First-principles data

## W2O3 (R-3c, #167)
HSE results
density of states within about 0.4 eV of the Fermi energy: 0.070 states/eV per atom

## La8GeSe4S3 (R-3m, #166), bromine atom occupying a selenium lattice site (BrSe) (site 2 of 2), 25% Br substitution
r2SCAN+SOC results
density of states within about 0.4 eV of the Fermi energy: 0.466 states/eV per atom